{"compound": "O vacancy filled by one H in amorphous InGaZnO4", "method": "hybrid DFT (HSE06)", "remark": "a learned potential made the glass; not checked against measurements; the RPA puts such levels lower in energy; leaves out sites that trap nothing; some of its traps are shallow in r2SCAN, and may ionise in a larger cell", "standard deviation of the (+1/-1) charge transition level over sites [eV]": 0.25, "standard deviation among sites of the charge-state transition level (+1/-1), after any energetically downhill hop in either charge state [eV]": 0.25}